scalar-relativistic r2SCAN run on free pair of neutral palladium and rhenium atoms, lowest-energy state found, classical scattering from the repulsive branch, Re incident on Pd at rest, as a function of laboratory energy (remark: not checked against measurements) finished: nuclear stopping cross section per target atom at a projectile energy of 275 eV = 629 eV Å², nuclear stopping cross section per target atom at a projectile energy of 825 eV = 1270 eV Å², nuclear stopping cross section per target atom at a projectile energy of 2750 eV = 2530 eV Å², nuclear stopping cross section per target atom at a projectile energy of 8249 eV = 4310 eV Å²